Computed values

AlCaCu [P4/nmm, No. 129], at the lattice parameters of CaPtAl
functional: WC
electronic density of states near the Fermi level (within about 0.2 eV): 0.526 states/eV per atom

AgCu₈ [I4/mmm, No. 139], biaxial ε∥ = +2.4%, (001) plane
functional: HSEsol
remark: doubtful: the k-mesh, or the interpolation on it, may be too coarse
electronic density of states near the Fermi level (within about 0.2 eV): 0.235 states/eV per atom

MgPt₂SrZr [I-4m2, No. 119]
functional: HSE06
electronic density of states near the Fermi level (within about 0.2 eV): 0.602 states/eV per atom
G_VRH: 27.09 GPa
Young's modulus (Voigt–Reuss–Hill average): 73.62 GPa
elastic tensor component C11: 119.5 GPa
elastic tensor component C12: 64.62 GPa
elastic tensor component C13: 69.11 GPa

Ni₂TiWZn₂ [P-3m1, No. 164]
functional: r2SCAN
electronic density of states near the Fermi level (within about 0.2 eV): 0.379 states/eV per atom
unscreened plasma energy averaged over polarisation directions: 3.390 eV
bare in-plane plasma frequency ωp,ab: 3.026 eV
ħω_p,c: 4.022 eV
bulk resistivity × MFP, directional mean: 17.19 10⁻¹⁶ Ω m²
resistivity–mean free path product in the basal plane: 20.22 10⁻¹⁶ Ω m²

NiTa [P4/mmm, No. 123]
functional: AM05
electronic density of states near the Fermi level (within about 0.2 eV): 0.917 states/eV per atom
average vF: 4.722 10⁵ m/s

Re3Si4 [I4/mmm], at 4 GPa
functional: HISS+SOC
electronic density of states near the Fermi level (within about 0.2 eV): 0.285 states/eV per atom

AgCu₄Pt₄Ti [Pmmm, No. 47], biaxial ε∥ = -4.5%, (100) plane
functional: TM
electronic density of states near the Fermi level (within about 0.2 eV): 0.400 states/eV per atom
ΔE vs. the undeformed cell: 46.69 meV atom⁻¹
mean in-plane normal stress in the tension-positive convention: -11.37 GPa

Au₂CuInSb₂ [R3m, No. 160]
functional: LDA
electronic density of states near the Fermi level (within about 0.2 eV): 0.431 states/eV per atom

Hf₃NTi [Pm-3m, No. 221]
functional: WC
electronic density of states near the Fermi level (within about 0.2 eV): 0.984 states/eV per atom

ordered Ba₀.₅Ca₀.₅N₂ [C2, No. 5], (001) biaxial strain, ε∥ = -3%, ε⊥ = 0
functional: HSE06
electronic density of states near the Fermi level (within about 0.2 eV): 0.323 states/eV per atom

PtF3 [R-3c]
functional: BLYP
electronic density of states near the Fermi level (within about 0.2 eV): 0.795 states/eV per atom

Ga₂IrRuSr [I-4m2, No. 119]
functional: PBEsol
electronic density of states near the Fermi level (within about 0.2 eV): 0.644 states/eV per atom
unscreened plasma energy averaged over polarisation directions: 3.717 eV
bare in-plane plasma frequency ωp,ab: 4.277 eV
ħω_p,c: 2.207 eV
bulk resistivity × MFP, directional mean: 16.38 10⁻¹⁶ Ω m²
resistivity–mean free path product in the basal plane: 12.68 10⁻¹⁶ Ω m²